cubic double perovskite strontium aluminum tantalate, Ag_Ta center, 1 in 4; DFT-HSE06 (remark: doubtful: it includes the strain energy of another functional's geometry); energy of substitution 14.72 eV
Fr2AgBiI6 in Fm-3m, Sn substituting for Bi, 1 in 4; MS-B86bl (remark: doubtful: it includes the strain energy of another functional's geometry); energy of substitution 0.13 eV
AgBiSBr2 in Cmcm, P substituting for S, 1 in 6; rVV10 (remark: doubtful); energy of substitution 1.39 eV
cubic InTe (indium monotelluride) in Fm-3m, Lu_In center, 1 in 16; optB88-vdW; energy of substitution -2.16 eV
orthorhombic Ti3NbO8 in Pmm2, N_O center (site 2 of 6), 1 in 16; DFT-r2SCAN; energy of substitution 2.93 eV
tetragonal Ni2TaMg in P4/mmm, Zr_Ta center, 1 in 8; DFT-PBEsol; energy of substitution -0.35 eV
Ti4InBiN2 in P-6m2, O substituting for N, 1 in 8; DFT-PBEsol; energy of substitution -1.01 eV
rhombohedral Al6Ge5 in R-3c, Pd_Al center, 1 in 24; DFT-r2SCAN; energy of substitution 0.39 eV
monoclinic Al2Ga4P3Sb3 in Cm, In_Al center (next to 2 P and 2 Sb), 1 in 6; PET-OMAD-S (machine-learned potential); energy of substitution 0.34 eV
MgIrP in P21/c, Rh substituting for Ir, 1 in 8; DFT-HSE06; energy of substitution -0.44 eV
Cu2HgSnTe4 in I-42m, Si substituting for Cu, 1 in 8; vdW-DF-C09 (remark: doubtful: it includes the strain energy of another functional's geometry); energy of substitution 1.49 eV
rhombohedral La2MgGeO6 in R-3, Y_La center, 1 in 8; MACE-MPA-0 (machine-learned potential); energy of substitution 0.35 eV
monoclinic TiHf3Se6Te2 in P2/m, Sb_Se center (next to 3 Hf), 1 in 24; DFT-r2SCAN (remark: doubtful: it includes the strain energy of another functional's geometry); energy of substitution 2.65 eV
monoclinic GaInN2 in Cm, O_N center (site 8 of 8), 1 in 16; AM05 (remark: doubtful: it includes the strain energy of another functional's geometry); energy of substitution -1.45 eV
cubic Fe11Si5 in Pm-3m, Ni_Fe center (next to 3 Fe and 5 Si), 1 in 22; DFT-HSE06 (remark: doubtful: it includes the strain energy of another functional's geometry); energy of substitution -1.57 eV
cubic Pt2Eu in Fd-3m, Ir_Pt center, 1 in 16; DFT-PBEsol; energy of substitution 0.70 eV